DFT results

1. bare Ru(0001), ordered monolayer of the phosphonic acid C12H27O3P (R-PO(OH)2 → RPO3* + H2, R = dodecyl): r²SCAN+rVV10 on rev-vdW-DF2 geometries (remark: this kind of calculation missed its lab check) surface density that minimises the energy per adsorbed molecule (3.17, 3.97 and 4.54 compared) 4.54 molecules/nm²
2. clean cobalt (0001) surface, ordered monolayer of the alkyne C14H26 (R-C≡CH → RCC* + ½ H2, R = dodecyl): r²SCAN+rVV10 on rev-vdW-DF2 geometries (remark: this kind of calculation missed its lab check) surface density that minimises the energy per adsorbed molecule (3.81, 4.76 and 5.44 compared) 3.81 molecules/nm²
3. clean (-111) surface of monoclinic HfO2, ordered monolayer of the thiol C8H18S (R-SH → RS* + H*, R = octyl, H* on a surface anion): optB88-vdW on rev-vdW-DF2 geometries (remark: this kind of calculation missed its lab check; at one density or more, protons moved, so the layer isn't quite the equation's product) packing density with the lower energy per molecule (2.29 vs. 4.58) 2.29 molecules/nm²
4. bare (0001)-oriented α-Al2O3 substrate, ordered monolayer of the alcohol C18H38O (R-OH → RO* + H*, R = octadecyl, H* on a surface anion): BEEF-vdW on rev-vdW-DF2 geometries (remark: this kind of calculation missed its lab check) surface density that minimises the energy per adsorbed molecule (2.56, 3.41 and 5.11 compared) 2.56 molecules/nm²
5. pristine Cu2O(111), ordered monolayer of the thiol C7H8S (R-SH → RS* + H*, R = benzyl, H* on a surface anion): optB88-vdW on rev-vdW-DF2 geometries (remark: this kind of calculation missed its lab check; a non-stoichiometric surface may be more stable; at one density or more, the molecules pull a cation off the surface, and may etch it; at one density or more, includes a rearrangement of the surface) packing density with the lower energy per molecule (3.23 vs. 4.84) 3.23 molecules/nm²
6. clean copper (111) surface, ordered monolayer of the carboxylic acid C11H5F17O2 (R-COOH → RCOO* + ½ H2, R = 1H,1H,2H,2H-perfluorodecyl): rev-vdW-DF2 (remark: this kind of calculation missed its lab check) surface density that minimises the energy per adsorbed molecule (2.6, 3.04 and 3.64 compared) 3.64 molecules/nm²
7. clean gold (111) surface, ordered monolayer of the thiol C11H24S (R-SH → RS* + ½ H2, R = undecyl): BEEF-vdW on rev-vdW-DF2 geometries (remark: this kind of calculation missed its lab check; without the metal adatoms that real thiolates bind; without the herringbone reconstruction) surface density that minimises the energy per adsorbed molecule (3.92, 4.58 and 5.49 compared) 4.58 molecules/nm²
8. α-cristobalite SiO2(101) with 4.9 single silanols per nm², ordered monolayer of the silanetriol C2H8O3Si (O-H* + R-Si(OH)3 → O-Si(OH)2R* + H2O, R = ethyl): optB88-vdW on rev-vdW-DF2 geometries (remark: this kind of calculation missed its lab check; the silanes aren't cross-linked) packing density with the lower energy per molecule (2.45 vs. 4.9) 2.45 molecules/nm²
9. clean (001) surface of monoclinic WO3, ordered monolayer of the amine C10H6F17N (R-NH2 → RNH2*, R = 1H,1H,2H,2H-perfluorodecyl): BEEF-vdW on rev-vdW-DF2 geometries (remark: this kind of calculation missed its lab check) packing density with the lower energy per molecule (1.84 vs. 3.69) 3.69 molecules/nm²
10. bare anatase TiO2(101), ordered monolayer of the carboxylic acid C7H6O2 (R-COOH → RCOO* + H*, R = phenyl, H* on a surface anion): r²SCAN+rVV10 on rev-vdW-DF2 geometries (remark: this kind of calculation missed its lab check; at one density or more, protons moved, so the layer isn't quite the equation's product) surface density that minimises the energy per adsorbed molecule (2.58, 3.45 and 5.17 compared) 3.45 molecules/nm²
11. bare Mo(110), ordered monolayer of the sulfonic acid C8H18O3S (R-SO3H → RSO3* + ½ H2, R = octyl): rev-vdW-DF2 (remark: this kind of calculation missed its lab check) surface density that minimises the energy per adsorbed molecule (3.58, 4.09 and 4.77 compared) 4.77 molecules/nm²
12. clean silver (111) surface, ordered monolayer of the thiol C11H24S (R-SH → RS* + ½ H2, R = undecyl): optB88-vdW on rev-vdW-DF2 geometries (remark: this kind of calculation missed its lab check; without the metal adatoms that real thiolates bind) surface density that minimises the energy per adsorbed molecule (3.97, 4.63 and 5.56 compared) 4.63 molecules/nm²
13. clean tungsten (110) surface, ordered monolayer of the thiol C6H6S (R-SH → RS* + ½ H2, R = phenyl): rev-vdW-DF2 (remark: this kind of calculation missed its lab check) surface density that minimises the energy per adsorbed molecule (3.54, 4.04 and 4.72 compared) 3.54 molecules/nm²
14. clean (-111) surface of monoclinic ZrO2, ordered monolayer of the thiol C6H6S (R-SH → RS* + H*, R = phenyl, H* on a surface anion): optB88-vdW on rev-vdW-DF2 geometries (remark: this kind of calculation missed its lab check; at one density or more, protons moved, so the layer isn't quite the equation's product) packing density with the lower energy per molecule (2.25 vs. 4.51) 2.25 molecules/nm²
15. Si(111), with one H on each top Si atom, ordered monolayer of the alkene C20H40 (Si-H* + R-CH=CH2 → Si-CH2CH2R*, R = octadecyl): optB88-vdW on rev-vdW-DF2 geometries (remark: this kind of calculation missed its lab check) surface density that minimises the energy per adsorbed molecule (3.13, 3.91 and 5.21 compared) 3.91 molecules/nm²
16. pristine AlN(10-10), ordered monolayer of the thiol C18H38S (R-SH → RS* + H*, R = octadecyl, H* on a surface anion): BEEF-vdW on rev-vdW-DF2 geometries (remark: this kind of calculation missed its lab check) surface density that minimises the energy per adsorbed molecule (2.59, 3.24 and 4.32 compared) 3.24 molecules/nm²